Calculated properties

* LiPF6 (R-3), +1% biaxial strain in the (0001) plane: PBE+D4 computed Eg (direct) 7.682 eV
* monoclinic ordered Ta1.5Nb0.5O5 (Pm), uniaxial [010] strain of +0.5%: GGA-PBE average volume per atom 14.2 Å³/atom